Computed values

Calculations on scandium iron indium germanide (Sc3FeIn3Ge2) in P-62m with PBEsol+DMFT yield a theoretical VBM–CBM gap of 0.00 eV.
Calculations on the Hf-Rh-Zn compound Hf2RhZn in P4/mmm with PBEsol yield a theoretical VBM–CBM gap of 0.00 eV.